crystal  space group  case  method  remark  result
hydroxylated monoclinic HfO2(-111), with 2.3 terminal OH and 2.3 bridging OH per nm²  -  band of the bend of OH bonded to two Hf (the lower in wavenumber of 2 such; 2 modes per cell) at the reacting site before the step O-H* + WF6 → O-WF5* + HF, 1.3 nm² cell  r2SCAN+rVV10  such values missed their lab check in r2SCAN+rVV10  harmonic wavenumber of the band's lowest mode 923 cm-1; harmonic wavenumber of the band's highest mode 943 cm-1
bare In0.5Ga0.5As(110) slab  -  etch step HF(g) → F (on 1 In) + H (on 1 As) (HF splitting its H-F bond, starting over In and As), simulation box with 1.46 nm² in-plane area  transition-state theory on r2SCAN+rVV10  not checked against measurements; the alloy is an ordered stand-in  log10 of the rate constant of crossing the barrier in s⁻¹ (from the adsorbed state, 25 °C) 8.2; log10 of the rate constant of crossing the barrier in s⁻¹ (from the adsorbed state, 250 °C) 10.0; log10 of the rate constant of crossing the barrier in s⁻¹ (from the adsorbed state, 600 °C) 11.0
rutile TiO2 with 2 Al for Ti and 1 O vacancy in 16 formula units  -  lowest arrangement found, (100) film at 0% biaxial strain, space group Fmm2, the ideal rutile cell's axes, single domain at 0 K and fixed strain  LDA  the same calculation in r2SCAN+rVV10 missed its lab check; functionals give different space groups; r2SCAN+rVV10 missed a lab check of how strain shifts anatase's soft mode; undoped rutile TiO2 comes out much too soft  polarization induced by 1 MV/cm (normal to the film, in the softer sense) 6.77 μC/cm²; energy density stored at 1 MV/cm (normal to the film, in the softer sense) 3.28 J/cm³
yttrium-doped wurtzite Al0.75Sc0.25N (8.33% of cation sites)  -  (0001) film, +3% biaxial strain, one Al32Sc12Y4N48 SQS, lowest-barrier unconstrained switching path found, 48 f.u.  HSE06 on r2SCAN+rVV10 geometries  -  calculated band gap (at the transition state) 3.5 eV
clean rutile SnO2(110) surface  -  ligand transfer O* + Hacac → O-H* + acac*, which hands acac to a top Sn atom (originally bonded to 5 O), periodic surface cell, 1.29 nm² in area  RPBE//r2SCAN+rVV10  not checked against measurements; sensitive to the slab's thickness  adsorption energy before reaction (negative if bound) -0.22 eV; reaction energy (from the separated reactants to the product) -1.08 eV
(Mg, Nb)-codoped w-GaN with Mg on 25% and Nb on 12.5% of cation sites  -  σ = 0, monodomain, single SQS configuration, Ga30Mg12Nb6N48  LDA  not checked against measurements  piezoelectric constant e33 1.40 C/m²; piezoelectric constant e31 -0.46 C/m²; piezoelectric constant e15 -0.28 C/m²; piezoelectric constant e31,f of a clamped film -1.04 C/m²
Si(100)-(2×1), with one Cl on each dimer atom  -  surface Si atom (bonded to Cl and 2 Si, and to O of the adsorbate; 1.9 Å below the adsorbate-free surface's top heavy atom) beside reacted HCOOH (inserted into a surface Si-Si bond), coverage 0.85 per nm²  r2SCAN on r2SCAN+rVV10 geometries  other products may be lower  Bader charge of Si (ground state) 1.44 e; Bader charge of Si (with the core hole, counting its charge) 0.63 e
zincblende AlP  -  Be_Al defect, -1 charge state, 1 × 10²⁰ defects per cm³, excluding phonon scattering by free carriers  r2SCAN + T-matrix and Boltzmann transport  this method missed its lab check on dopants that give free carriers  lattice thermal conductivity at 300 K (with only the defect's mass change) 88.9 W/(m K)
B-Nb2O5  C2/c  interstitial Mo, with the pure elements as reservoirs  HSE06  a lower state may be missing; a hybrid suits this metal reservoir poorly; not checked against measurements  formation energy with Fermi level at valence band top (charge +3) -8.88 eV; formation energy with Fermi level at valence band top (charge +1) -2.48 eV; formation energy with Fermi level at valence band top (charge 0) 1.07 eV
Al(CH3)2BrCl adsorbed on Al3Sc(111) exposing both Al and Sc atoms  -  -  r2SCAN+rVV10//rev-vdW-DF2  the same calculation in rev-vdW-DF2 missed its lab check  formation energy (against Al(s), HBr(g), CH4(g), HCl(g) and H2(g)) -2.75 eV
amorphous Ta2O5 with 4.7 OH per nm²  -  reaction O-H* + Ru(EtCp)2 → O-Ru(EtCp)* + EtCpH (Ru(EtCp)2 = bis(ethylcyclopentadienyl)ruthenium) at a full inhibitor layer of bis(dimethylamino)dimethylsilane (bound by SiMe2(NMe2)2 + H* → SiC4H12N* + C2H7N; 3.1 per nm²), less one molecule per cell,, 1.27 nm² cell, gas at 10 Pa  transition-state theory on r2SCAN+rVV10  not checked against measurements; no saddle was found; one patch of a glass that a learned potential made; the products lie above the transition state; the slab has a lower form; with estimated vibrations  log10 of the net rate per site in s⁻¹, ignoring competing reactions (150 °C) -19.3; log10 of the net rate per site in s⁻¹, ignoring competing reactions (250 °C) -14.8; log10 of the net rate per site in s⁻¹, ignoring competing reactions (350 °C) -11.7
dissociation of adsorbed C2H5 into adsorbed CH3CH and H on the Al/Rh-terminated RhAl(110) surface  -  -  r2SCAN+rVV10//rev-vdW-DF2  the same calculation in rev-vdW-DF2 missed its lab check  activation barrier from the adsorbed reactant 0.50 eV
the gas-phase dissociative electron attachment e⁻ + SnMe3(OH) → SnMe3⁻ + OH  -  -  CCSD(T)//ωB97X-D3(BJ)  not checked against measurements  thermochemical threshold energy at 0 K 2.53 eV
gaseous NbO  -  name: niobium monoxide  ωB97M-V//ωB97X-D3(BJ)  -  change in the cation's energy on relaxing from the neutral's geometry -0.05 eV; change in the anion's energy on relaxing from the neutral's geometry -0.01 eV
substitutional F on the O site in amorphous In-Zn-O (In:Zn = 1:2)  -  oxygen site, original nearest neighbors: Zn 1.99 Å, In 2.17 Å, In 2.19 Å, In 2.35 Å  HISS  a learned potential made the glass; not checked against measurements; one site in one model  transition level below conduction band (+1/-1) -1.23 eV
amorphous oxide with a metal composition of In:Ga:Zn = 4:1:1  -  O atom (bonded to 4 In; to 3 In without the defect; 2.40 Å from the defect) at an O vacancy holding one H (charge -1; as H on metal; the missing O was bonded to 4 In; nearest metals In at 1.8 Å, In at 2.0 Å, In at 2.6 Å, In at 2.8 Å and In at 3.4 Å)  r²SCAN  not checked against measurements; a learned potential made the glass; it may ionize in a larger cell; metals trap two of the electrons, and in HSE06 such forms are almost never as stable as charge +1; without the cell's charged background, about 0.2 eV higher per unit of positive charge; with the core hole its sign may differ  initial-state O 1s binding-energy shift (relative to its element's mean in the defect-free film) 0.09 eV; initial-state O 1s binding-energy shift (relative to the same atom without the defect) 0.01 eV
amorphous Si3N4 with 4.3×10¹⁴ cm⁻² NH2 and 4.3×10¹⁴ cm⁻² NH  -  reaction N-H* + HfCl4 → N-HfCl3* + HCl at a full inhibitor layer of 2,2,6,6-tetramethyl-3,5-heptanedione (enol) (bound by Hthd + NH2* → C11H19O2* + NH3; 1.7 per nm²), 1.16 nm² of surface per supercell  r2SCAN+rVV10  not checked against measurements; a higher saddle may lie on the way; its edge-sharing tetrahedra may be unusually reactive; one patch of a glass that a learned potential made; the slab has a lower form  transition-state energy (relative to the separated reactants) 2.25 eV; activation barrier (from the adsorbed state) 2.67 eV; shift of the transition-state energy by the inhibitor (inhibited less uninhibited surface, each at its best site) 3.54 eV
gaseous MnI(CO)5  -  name: pentacarbonyliodomanganese  ωB97M-V//ωB97X-D3(BJ)  not checked against measurements; the double hybrid and the other functionals disagree  vertical ionization energy 8.42 eV; adiabatic ionization energy 8.17 eV
rearranged form of α-cristobalite SiO2(101) with NH2, after replacing 3.7 NH2 per nm² by Cl  -  reaction NH2(surface) + HCl(g) → Cl(surface) + NH3(g), periodic surface cell, 1.63 nm² in area  RPBE//r2SCAN+rVV10  not checked against measurements; the surface is metastable, as it has a lower form  mean reaction energy (from zero up to this coverage) -0.33 eV; mean reaction energy (from 2.5 per nm² up to this coverage) -0.28 eV
(Al_Zr, V_O) defect pair at the 180° domain wall parallel to (100) in the polar orthorhombic Pca2₁ phase of ZrO2  -  with the tetragonal pattern reversed and the polar layers in register, charge +1, defect at (0, 0, 0) and (0.25, -0.25, 0.25) of the non-polar parent's cell, 3-fold O site, one defect per 51 Å² of wall, wall moving with oxygen crossing the cation plane  PBEsol on r2SCAN+rVV10 geometries  not checked against measurements; the defect changes its form as the wall passes; a layer can be half reversed, so the wall's places are only nominal; uncorrected for its images' field, which can attract the wall  highest overall climb for the wall to pass the defect (easier direction) 1.038 eV; highest overall climb for the wall to pass the defect (harder direction) 1.305 eV
gas-phase reaction In(NiPr2)3 → In(NHiPr)(NiPr2)2 + propene  -  -  r2SCAN-D4//PBE0-D3(BJ)  not checked against measurements  reaction enthalpy at 298 K 55.9 kJ/mol
(001)-oriented anatase TiO2/SnO2 superlattice  -  period of 1 + 1 cation planes, relaxed to zero stress, I-4m2 symmetry, axes a ≤ b referred to the ideal anatase cell  LDA  the same calculation in PBEsol on the r2SCAN+rVV10 structure missed its lab check  optical permittivity along a 5.44; optical permittivity along b 5.44; optical permittivity along c 5.06
trisilylamine adsorbed on bare TiN(111), ending in Ti  -  molecular adsorbate, areal density 1.08 nm⁻²  r2SCAN+rVV10  may include a change of the slab's magnetic state; the slab's magnetism is unchecked; the slab's magnetism is probably much exaggerated; at best metastable, as a reacted form is lower in r2SCAN+rVV10  shortest bond from adsorbate Si to surface Ti 2.59 Å; shortest bond from adsorbate N to surface Ti 2.10 Å; shortest bond from adsorbate H to surface Ti 1.83 Å; largest change in Si-H bond length on adsorption 0.193 Å; largest change in Si-N bond length on adsorption 0.117 Å
P21/c-Hf0.5Zr0.5O2  -  -3% biaxial strain relative to the polar phase's (001) plane, lowest-energy orientation for this phase, one Hf16Zr16O64 SQS cell  r2SCAN+rVV10  not checked against measurements  mean static permittivity (at fixed strain) 17.4; static permittivity normal to the film (at fixed strain, with its long axis along the film's normal and its twofold axis in the film's plane) 15.0; mean optical permittivity 4.78; lowest principal static permittivity (at fixed strain) 14.7; middle principal static permittivity (at fixed strain) 18.1; highest principal static permittivity (at fixed strain) 19.2